PET-OMat-S (machine-learned potential) gives Ti2Te (No. 139) a volume of 18.4 Å³/atom.
PET-OMAD-S (machine-learned potential) gives Cd4Cu4As3P (I4mm) (remark: without LO-TO splitting) a top optical phonon of 284 cm-1.
GGA-PBEsol predicts that β-ZrSi (No. 63) has an electron-phonon coupling constant λ of 0.153 and an electrons' mean free path at 300 K of 20.53 nm.
PET-OMat-S (machine-learned potential) predicts that In2BP3 (No. 119) has a volume of 20.7 Å³/atom.
HSE gives Ca2SnO4 (No. 55) (at a pressure of 9 GPa) a computed band gap of 4.82 eV. Experiment gives Ca2SnO4 (Pbam) at ambient pressure a band gap of 5.05 eV.
GGA-PBEsol gives AgCu2PSe4 (I-42m) an elastic constant C44 of 24.74 GPa, a Poisson's ratio (Hill average) of 0.366, a longitudinal speed of sound in a polycrystal of 4.144 km/s, a transverse speed of sound in a polycrystal of 1.904 km/s and an elastic Debye temperature of 230.8 K.
r²SCAN gives SrCaTi2N4 (No. 99) a lattice constant a of 3.839 Å, a lattice constant c of 7.621 Å, a density of 4.132 g/cm³ and a mean distance to the nearest neighbour of 2.047 Å.
GGA-PBEsol predicts that BaCdPb (No. 194) has a lowest optical phonon at the zone centre (negative if imaginary) of -52.23 cm⁻¹.
PET-OMAD-S+D3(BJ) (machine-learned potential) gives BaSrTi2O6 (No. 225) a highest zone-centre vibration of the computed cell of 800.1 cm⁻¹.
SevenNet-0 (machine-learned potential) gives TaVSi2P2 (No. 99) a volume of 14.2 Å³/atom.
vdW-DF2 gives NaInS2 (No. 166) an energy of formation of -1.07 eV/atom.
DFT-LDA predicts that ZrSe (No. 129) (at the lattice parameters of ZrS) (remark: doubtful) has a mean Fermi velocity of 4.661 10⁵ m/s.
rev-vdW-DF2 gives B3N2Sb (No. 155) a bulk modulus of 53 GPa.
SevenNet-0 (machine-learned potential) gives Ag2RhO2F (No. 164) a lowest optical phonon at the zone centre (negative if imaginary) of -42.24 cm⁻¹.
MACE-MPA-0 (machine-learned potential) gives Y2RuAl (No. 123) a volume of 21.9 Å³/atom.
HSEsol gives ScRuZn2 (I4/mmm) (on the lattice of YRuZn2) a computed band gap of 0.00 eV.
r²SCAN predicts that Be2SeTe (I-42d) has a lowest optical phonon at the zone centre (negative if imaginary) of 117.1 cm⁻¹, a mean electronic relative permittivity of 6.320, a long-wavelength refractive index (mean over directions) of 2.514 and a birefringence (extraordinary less ordinary index) of 0.004.
GGA-PBEsol gives ZrPd5Ga (P4/mmm) (remark: without LO-TO splitting) a top optical phonon of 252 cm-1.
rVV10 predicts that Bi3SbP4S4 (No. 1) has a hole mass (harmonic mean over directions) of 0.344 m_e, a shear modulus (Hill average) of 12.04 GPa, a Young's modulus (Hill average) of 30.57 GPa, a highest zone-centre vibration of the computed cell of 426.3 cm⁻¹ and a Poisson's ratio (Hill average) of 0.270.
GGA-PBEsol gives Ba2SrCaAg (P4/mmm) (remark: without LO-TO splitting) a top optical phonon of 191 cm-1.
r²SCAN gives Cu2YGaSe4 (No. 121) a hole mass (harmonic mean over directions) of 0.709 m_e.
DFT-LDA gives Si2Te (Cmcm) (at 8 GPa) a volume of 21.7 Å³/atom.
HSE06+D3 gives InSiS3 (No. 162) (-1% isotropic strain within the (0001) plane) a volume of 21.9 Å³/atom.
HSE gives LaCuAlSi2 (No. 119) a density of states within about 0.2 eV of the Fermi level of 0.353 states/eV per atom.
DFT-LDA gives Ta2Ru (No. 139) a density of states within about 0.2 eV of the Fermi level of 0.861 states/eV per atom and a mean Fermi velocity of 4.022 10⁵ m/s.
HSE gives HfNbSi2CGe3 (No. 8) a density of states within about 0.2 eV of the Fermi level of 0.258 states/eV per atom.
r²SCAN gives TiCo2Pt (No. 123) (remark: doubtful) a lattice constant a of 3.693 Å, a lattice constant c of 3.784 Å, a density of 11.61 g/cm³, a mean distance to the nearest neighbour of 2.612 Å, a shortest distance from Co to its first shell of neighbours of 2.612 Å and a longest distance from Co to its first shell of neighbours of 2.644 Å.
AM05 gives CsAgO2 (No. 15) a volume of 24.7 Å³/atom.
PET-OMat-S (machine-learned potential) gives Zn4S2SeTe (No. 12) a lowest optical phonon at the zone centre (negative if imaginary) of -71.18 cm⁻¹.
RPA@r2SCAN predicts that CaH2 (P42/mnm) has an energy of formation of -0.54 eV/atom. When CaH2 (Pnma) is measured, the formation enthalpy is -186.2 kJ/mol (298 K).
GGA-PBEsol predicts that Co2NiAl (No. 123) (uniaxial [110] strain of -3%) has a volume of 10.8 Å³/atom.
HSE gives Hf3Pt3Ge2C (No. 119) a computed smallest direct gap of 0.260 eV.